At the r2SCAN+rVV10 level, K2PtCl6-type TiRb2Cl6 shows an electron effective mass m* of 3.50 m_0. At the r2SCAN+rVV10 level, PbSr2BaS4 (Imma) shows an electron effective mass m* of 0.50 m_0. At the r2SCAN+rVV10 level, PbTlRbBr6 (P312) shows an electron effective mass m* of 1.00 m_0. According to r2SCAN+rVV10, TiCu2S3 (P2_1/m) has an electron effective mass m* of 1.10 m_0. According to r²SCAN, AlAgK2H6 (I4/mmm) has an electron effective mass m* of 1.20 m_0. At the r²SCAN level, Cu3Sr2O4Cl2 (I4/mmm) shows an electron effective mass m* of 1.10 m_0. At the r2SCAN+rVV10 level, InTl5O4 (C2/m) shows an electron effective mass m* of 0.33 m_0. At the r2SCAN+rVV10 level, RbCsSiTe3 (C2/m) shows an electron effective mass m* of 0.90 m_0. At the r2SCAN+rVV10 level, DyTb2Tl3Se6 (C2/m) shows an electron effective mass m* of 0.71 m_0. At the r2SCAN+rVV10 level, SnCs2O12H6 (P-3) shows an electron effective mass m* of 2.10 m_0. At the r²SCAN level, PaNa3S4 (Cmmm) shows an electron effective mass m* of 8.60 m_0. According to r2SCAN+rVV10, PaTlCsBr6 (P-31c) has an electron effective mass m* of 11.00 m_0. At the r2SCAN+rVV10 level, UGd3O4Br4 (Amm2) shows an electron effective mass m* of 42.00 m_0. According to r²SCAN, Rb2Pt(CO3)2 (C2/m) has an electron effective mass m* of 0.91 m_0. According to r2SCAN+rVV10, Pu2NpCs2Se6 (C2/m) has an electron effective mass m* of 7.70 m_0. At the r²SCAN level, stillwellite-type PbBPO5 shows an electron effective mass m* of 0.85 m_0. At the r2SCAN+rVV10 level, C11H16ClN5O2 (Cc) shows an electron effective mass m* of 15.00 m_0. According to r²SCAN, Sn2ScCsF8 (P-1) has an electron effective mass m* of 0.80 m_0. At the r2SCAN+U level, K2MnSn3O8 (R3m) shows an electron effective mass m* of 0.41 m_0. At the r2SCAN+rVV10 level, C22H38F6MnN8O4P (P-1) shows an electron effective mass m* of 41.00 m_0. According to r²SCAN, ZrPbO3 (Pnma) has an electron effective mass m* of 0.41 m_0. At the r²SCAN level, RuAc2LiO6 (C2/m) shows an electron effective mass m* of 1.80 m_0. According to r2SCAN+U, V2MnCdO7 (C2) has an electron effective mass m* of 3.30 m_0. According to r²SCAN, Ga2Fe3Si3 (P-1) has an electron effective mass m* of 5.20 m_0. At the r²SCAN level, ThAgPO (P4/nmm) shows an electron effective mass m* of 0.21 m_0. According to r2SCAN+U+rVV10, TlBiMnBr6 (P-31c) has an electron effective mass m* of 1.00 m_0. According to r2SCAN+rVV10, Rb2HfI2Cl4 (I4/mmm) has an electron effective mass m* of 1.60 m_0. At the r2SCAN+rVV10 level, AgScNpSe4 (Imma) shows an electron effective mass m* of 13.00 m_0. At the r2SCAN+rVV10 level, Ta2CoS6 (C2/m) shows an electron effective mass m* of 1.50 m_0. According to r2SCAN+rVV10, Na5K3Cl8 (R-3m) has an electron effective mass m* of 0.43 m_0. According to r²SCAN, triclinic WCuO4 (P-1) has an electron effective mass m* of 6.90 m_0. At the r2SCAN+rVV10 level, CaTlCl3 (Cmcm) shows an electron effective mass m* of 0.98 m_0.